Within r2SCAN+rVV10, ScBa₃SbTeS₃ in P3̄, trigonal is found to have an incompressibility of 35 GPa.
Within r2SCAN meta-GGA, cubic perovskite MoBaO₃ in Pm3̄m, cubic is found to have an incompressibility of 184 GPa.
Within r2SCAN meta-GGA, GaSmSb₂ in C222₁, orthorhombic is found to have an incompressibility of 66 GPa.
MnSiB in I4mm, tetragonal was studied in r2SCAN meta-GGA, where its incompressibility equals 272 GPa.
Within r2SCAN+rVV10, In₅CuSe₈ in P4̄2m, tetragonal is found to have an incompressibility of 37 GPa.
Within r2SCAN+rVV10, Sc₃P₂Te in P6₃/mmc, hexagonal is found to have an incompressibility of 93 GPa.
BiYO₂Se in Cmcm, orthorhombic was studied in r2SCAN meta-GGA, where its incompressibility equals 86 GPa.
Within r2SCAN+rVV10, Cu₃K₃P₂ in R3̄m, rhombohedral is found to have an incompressibility of 33 GPa.
Ca2Zr7O16 in P-1 was studied in r2SCAN meta-GGA, where its incompressibility equals 187 GPa.
Tl3PbZrTe4I in P21/c was studied in r2SCAN+rVV10, where its incompressibility equals 32 GPa.
Y₂Gd₂O₄TeF₂ in P2₁/c, monoclinic was studied in r2SCAN meta-GGA, where its incompressibility equals 88 GPa.
GaCo₆W in Fm3̄m, cubic was studied in r2SCAN meta-GGA, where its incompressibility equals 200 GPa.
Within r2SCAN+U, CuNi4O5 in C2/m is found to have an incompressibility of 200 GPa.
Within r2SCAN meta-GGA, Ca₃SbBO₃ in P6₃/mmc, hexagonal is found to have an incompressibility of 67 GPa.
Within r2SCAN meta-GGA, Ta₂Al₂BeO₉ in Cc, monoclinic is found to have an incompressibility of 199 GPa.
Li₂SiN₄S in I4̄, tetragonal was studied in r2SCAN meta-GGA, where its incompressibility equals 137 GPa.
Within r2SCAN meta-GGA, MgCu3Zn2 in P4/mmm is found to have an incompressibility of 106 GPa.
PtRu in P4/nmm, tetragonal was studied in r2SCAN meta-GGA, where its incompressibility equals 298 GPa.
TaZn₃La₃SrBa₄O₁₅ in P6₃mc, hexagonal was studied in r2SCAN meta-GGA, where its incompressibility equals 103 GPa.
Within r2SCAN meta-GGA, Te₇Se₂ in P2/c, monoclinic is found to have an incompressibility of 11 GPa.
Within r2SCAN meta-GGA, CeCuS2 in P21/c is found to have an incompressibility of 74 GPa.
Ni₃As in I4/mmm, tetragonal was studied in DFT (PBEsol), where its incompressibility equals 206 GPa.
Within r2SCAN meta-GGA, BaSn4 in Cmcm is found to have an incompressibility of 42 GPa.
TiV2O7 in P1 was studied in r2SCAN+U, where its incompressibility equals 129 GPa.
Within r2SCAN meta-GGA, NiY₃LaTe₄ in R3m, rhombohedral is found to have an incompressibility of 65 GPa.
mitrofanovite Pt3Te4 in R-3m was studied in r2SCAN+rVV10, where its incompressibility equals 65 GPa.
Ti₄Mg₈O₇N₅ in C2/m, monoclinic was studied in r2SCAN meta-GGA, where its incompressibility equals 200 GPa.
Within r2SCAN meta-GGA, IrIn₆O₁₂ in R3̄, rhombohedral is found to have an incompressibility of 170 GPa.
GaCrVSc in F4̄3m, cubic was studied in r2SCAN meta-GGA, where its incompressibility equals 90 GPa.
Within r2SCAN meta-GGA, ordered Ba₀.₅Sr₁.₅ScTaO₆ in Pn3̄, cubic is found to have an incompressibility of 165 GPa.
Within r2SCAN meta-GGA, NiCoSiP in Pmc2₁, orthorhombic is found to have an incompressibility of 195 GPa.
Within r2SCAN meta-GGA, SnIn₃ZnP₅ in C222, orthorhombic is found to have an incompressibility of 70 GPa.